With rev-vdW-DF2//r2SCAN+rVV10, we obtain for a neutral Se atom on Ge's site in clean Ge(001)-(2×1) under −3.0% biaxial strain (1.20 nm² simulation cell) (remark: r2SCAN+rVV10 missed its lab check; includes a rearrangement of the surface; may include the trapping of the dopant's carrier) a segregation energy from layer 9 to layer 4 (beneath a dimer row), negative if favorable of -0.91 eV.